With a fit to the RPA's screening (on r2SCAN's bands), we obtain for TiAlGaZnN₄ [#7] a reciprocal screening length of 1.40 Å⁻¹.